Computed values

DFT-LDA predicts that Al₄CdZnO₈ in #216 has an electron band mass of 0.34 m_e.
Experimentally, RbCl (Fm-3m) has an electron mass of 1.038 m_e (polaron mass, low temperature, cyclotron resonance). DFT-LDA predicts that B1 RbCl has an electron band mass of 0.39 m_e.
vdW-DF-cx gives Hf2SnSiO8 in Pmm2 an electron band mass of 1.09 m_e.
r2SCAN meta-GGA gives InAl₂B₃As₆ in #8 an electron band mass of 0.11 m_e.
DFT (PBE) gives GaAl₂Sc₃N₆ in #12 (remark: doubtful) an electron band mass of 0.42 m_e.
r2SCAN meta-GGA gives WMoTe4 in Pmmn (remark: doubtful) an electron band mass of 0.48 m_e.
DFT-LDA predicts that a 2D form of ZrNCl in #166 (3L) has an electron band mass of 0.58 m_e.
r2SCAN meta-GGA gives Cd₃Se₂S in #9 an electron band mass of 0.11 m_e.
DFT-LDA gives Hf3TiSi2C6 in P31m an electron band mass of 0.35 m_e.
r2SCAN meta-GGA predicts that Zn₄Cd₈Se₃S₅Te₄ in #1 has an electron band mass of 0.13 m_e.
DFT-LDA predicts that V₂NiO₆ in #12 (remark: doubtful) has an electron band mass of 3.47 m_e.
DFT (PBEsol) gives a 2D form of rhombohedral Bi₂Te₃ (thickness 1 layer) an electron band mass of 0.09 m_e.
r2SCAN+rVV10 predicts that a 2D form of 2H-WSSe (2L) has an electron band mass of 0.33 m_e.
DFT (PBE) gives a 2D form of ReMoNbS₆ in #8 (2L) an electron band mass of 0.69 m_e.
DFT (PBEsol) gives Cd₂SiGeO₆ in #148 an electron band mass of 0.22 m_e.
PBE+D3(BJ) predicts that a 2D form of Sb₂Se₃ in #62 (2L) (remark: doubtful) has an electron band mass of 0.19 m_e.
PBEsol+D3(BJ) predicts that a 2D form of Sn₃SSe₅ (remark: doubtful) has an electron band mass of 0.32 m_e.
DFT (PBE) gives a 2D form of PtSn₂SSe₅ in #8 (2L) (remark: doubtful) an electron band mass of 0.68 m_e.
DFT-LDA gives Al₃ScY₂N₆ in #47 an electron band mass of 0.23 m_e.
DFT-LDA predicts that a 2D form of rhombohedral BN (4L) has an electron band mass of 0.49 m_e.
DFT (PBEsol) predicts that Hg₂Mg₂SeS₃ in #42 has an electron band mass of 0.12 m_e.
DFT (PBEsol) predicts that BiAgKCsI₅Br in #44 (remark: doubtful) has an electron band mass of 0.21 m_e.
DFT (PBE) predicts that InAlSc₂N₄ in #8 has an electron band mass of 0.53 m_e.
r2SCAN+D3(BJ) gives a 2D form of Mo₂SSe₂Te in #11 (2L) an electron band mass of 0.63 m_e.
PBE+D3(BJ) gives SnTiHf₂S₈ in #8 an electron band mass of 0.52 m_e.
PBE+D3(BJ) gives AlGa₄P₄As in #44 an electron band mass of 0.29 m_e.
DFT (PBEsol) gives MgCd2TeS2 in Cc (remark: doubtful: it relaxed to a cell whose proportions differ from the given one's by over 8%) an electron band mass of 0.14 m_e.
DFT (PBE) predicts that SnZnO₃ in #12 has an electron band mass of 0.16 m_e.
DFT (PBE) gives HfIn₃Sc₃MgO₁₂ in #5 an electron band mass of 0.49 m_e.
DFT (PBE) predicts that LaNaOSe in #160 has an electron band mass of 0.44 m_e.
r2SCAN meta-GGA gives HgCd₃Se₂S₂ in #6 an electron band mass of 0.08 m_e.
DFT (PBEsol) predicts that SnSi3Ge2N8 in Pm has an electron band mass of 0.37 m_e.